Computed values

With ωB97M-V without VV10//ωB97X-D3(BJ), we obtain for gaseous CrOF2 (name: difluorooxochromium) (remark: not checked against measurements) a mean static electronic polarizability ⟨α⟩ of 4.80 Å3.
Calculations on gaseous AlCl(OMe) (name: chloro(methoxo)aluminium) with ωB97M-V without VV10//ωB97X-D3(BJ) (remark: not checked against measurements) yield a mean static electronic polarizability ⟨α⟩ of 9.40 Å3.
Calculations on gaseous AlH2(OEt) (name: ethoxodihydridoaluminium) with ωB97M-V without VV10//ωB97X-D3(BJ) (remark: not checked against measurements) yield a mean static electronic polarizability ⟨α⟩ of 8.65 Å3.
With ωB97M-V without VV10//ωB97X-D3(BJ), we obtain for gaseous Zr(OEt) (name: ethoxozirconium) (remark: not checked against measurements) a mean static electronic polarizability ⟨α⟩ of 21.9 Å3.
With ωB97M-V without VV10//ωB97X-D3(BJ), we obtain for gaseous SnOF (name: fluorooxotin) (remark: not checked against measurements) a mean static electronic polarizability ⟨α⟩ of 6.37 Å3.
With ωB97M-V without VV10//ωB97X-D3(BJ), we obtain for gaseous Ru(EtCp)Et (name: ethyl(ethylcyclopentadienyl)ruthenium) (remark: not checked against measurements) a mean static electronic polarizability ⟨α⟩ of 20.1 Å3.
With ωB97M-V without VV10//ωB97X-D3(BJ), we obtain for gaseous Rh(PMe3) (name: (trimethylphosphine)rhodium) (remark: not checked against measurements) a mean static electronic polarizability ⟨α⟩ of 16.7 Å3.
With ωB97M-V without VV10//ωB97X-D3(BJ), we obtain for gaseous Cr(PF3)2 (name: bis(trifluorophosphine)chromium) (remark: not checked against measurements) a mean static electronic polarizability ⟨α⟩ of 15.2 Å3.